{"formula": "Si₂GeSn", "sg": "P3m1, trigonal", "case": "neutral Si on the Sn site, 36-atom host supercell, chemical potentials taken from the elemental phases", "xc": "PBEsol", "defect formation enthalpy ΔH_f [eV]": -0.28}